DFT results

crystal & system & functional & remark & relative energy (enthalpy) with respect to AbbA BccB stacking [meV per unit cell] & d$_{int}$ (distance between the layers' facing atomic planes) [Å] \\
\hline
GaSe/GaSe bilayer at 0° twist with its top layer translated halfway from AbbA BccB to AbbA CaaC registry & under a vertical pressure of 8 GPa, sites lettered from the bottom, anions in capitals & DFT (LDA) & not checked against measurements & 87.35 & 2.606 \\